At the DFT-PBEsol level, Ta3TiW2C3 (P3m1) shows a formation energy per atom of -0.48 eV atom⁻¹.
According to SevenNet-0+D3(BJ) (machine-learned potential), PtSiS (Pca21) (at 15 GPa) has a cell volume per atom of 14.9 Å3/atom.
According to DFT-PBEsol, Hf3SiO8 (Immm) (remark: doubtful: two programs disagree under PBEsol) has an εs of 37.6.
According to MGGAC, OsB (Immm) has a calculated energy gap of 0.00 eV.
At the PET-OMat-S (machine-learned potential) level, Pb5SSe2Te2 (R3m) shows a formation energy per atom of -0.49 eV atom⁻¹.
According to DFT-PBEsol, B4P2AsSb (R3m) has a min. optical phonon freq. at Γ (imag. as negative) of 95.48 cm⁻¹.
According to DFT-PBEsol, Al3B4N7 (R3m) has a zero-frequency electronic refractive index (directional average) of 2.211 and a birefringence (ne − no) of -0.005.
At the hybrid DFT (HSE06) level, CuNi2Al3 (P4/mmm) shows a mean density of states in a window of roughly ±0.2 eV centred on EF of 0.226 states/eV per atom.
According to DD-r²SCANH, Ba2YAgO4 (P4/mmm) has a calculated Eg^dir of 4.002 eV.
At the hybrid DFT (HSE06) level, Ti2CoIr3 (R-3m) (remark: doubtful: the cells may be in different spin or electronic states, so their differences needn't come from the stated change) shows a min. optical phonon freq. at Γ (imag. as negative) of -123.8 cm⁻¹.
According to DFT-PBEsol, ordered Mg0.4Cd0.2Zn0.4Se (R3m) (+1.5% biaxial strain in the (0001) plane) has a strain energy of 3.305 meV atom⁻¹ and a mean in-plane stress σ∥ (positive = tensile) of 1.395 GPa.
At the DFT-PBEsol level, ordered Mg0.5Zn0.5Pd (Fm-3m) (remark: without LO-TO splitting) shows a highest optical phonon frequency at Γ of 291 cm⁻¹.
At the DFT-PBEsol level, monoclinic Ba2BiTaO6 (-1% uniaxial strain along [001]) shows a cell volume per atom of 15.5 Å3/atom.
According to DFT-PBEsol, ordered Ge0.5Si0.5O2 (Cmmm) has a cell volume per atom of 8.7 Å3/atom.
According to r²SCAN+SOC, TaNbSi3C5 (P3m1) has a formation energy per atom of -0.05 eV atom⁻¹.
At the HSE06+D3 level, InAlTe3 (P21/m) (+1.2% shear strain between [010] and [001]) shows a min. optical phonon freq. at Γ (imag. as negative) of 12.20 cm⁻¹.